Computed values

Tc3MnRu3B3 in P63mc by PBEsol -> shear modulus G 117 GPa, Young's modulus E 311 GPa